Calculated properties

Sr$_{2}$MnTeO$_{6}$ (space group No. 87)
functional: GGA-PBEsol
remark: not the ground state
formation energy per atom: -2.1 eV/atom